First-principles data

compound & symmetry & case & functional & remark & result \\
\hline
RuAl & Pm-3m & Zr migration by the vacancy mechanism, starting from Zr on Ru's site and a vacancy of Ru, whose lowest pair has Zr moved to Al's site, rich limits set by the pure elements or spontaneous vacancies, ignoring other compounds & optB86b-vdW on r2SCAN geometries & the same calculation in r2SCAN missed its lab check; an upper bound; diffusion in real samples may be far faster & activation energy of diffusion with equilibrium vacancies, Ru-rich 3.78 eV; activation energy of diffusion with equilibrium vacancies, Al-rich 2.52 eV \\
NbAl3 & I4/mmm & dissolved Ti, rich limits set by the pure elements or spontaneous vacancies, ignoring other compounds & r²SCAN & this method missed its lab check; this route is in doubt & Nb-rich equilibrium activation enthalpy of diffusion via V_Al, with its most stable site as the zero of energy 2.99 eV; Q (V_Al mechanism, equilibrium, Al-rich, from the most stable site) 5.80 eV \\